| Compound | System | Method | Remark | Result |
|---|---|---|---|---|
| amorphous InGaZnO$_4$ | O atom (neighbours Ga at 1.90 Å (which has 4 O), In at 2.11 Å (5 O), In at 2.13 Å (5 O); 2.66 Å from the defect) at an O vacancy holding one H (charge -1; as H on metal; the missing O was bonded to 1 In, 1 Ga and 1 Zn; nearest metals In at 1.8 Å, Zn at 1.9 Å, Ga at 2.1 Å, In at 2.7 Å and In at 3.5 Å) | r²SCAN ΔSCF | not checked against measurements; a learned potential made the glass; it may ionize in a larger cell; metals trap two of the electrons, and in HSE06 such forms are almost never as stable as charge +1; without the cell's charged background, about 0.2 eV higher per unit of positive charge | core-electron binding energy shift ΔCEBE of O 1s from the O mean in the defect-free film 0.16 eV |
| model structure 3 for the SiO$_2$-on-Si(001) system | O atom (bonded to 1 H at 1.05 Å and 2 Si at 1.72 Å; bonded to the added H; 4.2 Å into the amorphous SiO2 from the interface) at interstitial H (charge +1; 4.8 Å into the amorphous SiO2 from the interface) in a stack | PBEsol ΔSCF on HSE06 geometries | atoms' shifts narrowly missed their lab check; one small model of the interface | ΔE$_B$(O 1s) relative to the same atom in the defect-free system 2.95 eV; contribution of initial-state effects to the oxygen 1s XPS shift compared with the same atom without the defect 2.96 eV; final-state component of the O 1s CLS vs. the same atom in the defect-free cell -0.01 eV |
| TiN(001)/m-HfO$_2$(010)/TiN(001) stack | O atom (bonded to 3 Hf at 2.12 to 2.18 Å and 1 Ti at 2.25 Å; 5.1 Å from the defect's centre; 2.2 Å into the monoclinic HfO2(010) from the electrode's outer plane) at an O vacancy (4.2 Å into the monoclinic HfO2(010) from the electrode's outer plane) in a stack | LAK ΔSCF on r²SCAN geometries | atoms' shifts narrowly missed their lab check; one small model of the interface; the stack has a lower, rebuilt form; atoms move off their sites | ΔE$_B$(O 1s) relative to the same atom in the defect-free system 0.84 eV |
| orthorhombic HfO$_2$(100)/amorphous Al$_2$O$_3$ stack | O atom (bonded to 3 Al at 1.76 to 1.87 Å; 4.9 Å into the amorphous Al2O3 from the interface) in a stack | HSE06 ΔSCF | atoms' shifts narrowly missed their lab check; one small model of the interface; the band offset between the layers probably has the wrong sign | O 1s CLS (ref. mean BE inside o-HfO$_2$) 0.25 eV |